Calculations on cleavage through a sheet of interstitial O in the (111) plane of Al (Fm-3m) (3.63 O per nm² or 1 per 4 primitive cells of the plane, neutral cell, cut between atomic planes 2.30 Å apart) with PBEsol on rescaled r²SCAN geometries (remark: not checked against measurements) yield an E$_{seg}$ per O atom (bulk → relaxed cleavage surface, negative values weaken cohesion) of -0.94 eV, a relaxed (W$_{sep}$ − W$_{sep}$,pure)/W$_{sep}$,pure of -27.7 % and a Griffith work of fracture after relaxation (both fracture surfaces together) of 1.413 J/m2.